formula & space group & system & theory & remark & substitution energy E$_{sub}$ [eV] \\
\hline
Mo$_{2}$GaC MAX phase & P6$_{3}$/mmc & substitutional Co impurity at the Mo site, 1/16 substitution & optB88-vdW & doubtful: it includes the strain energy of another functional's geometry & 0.50 \\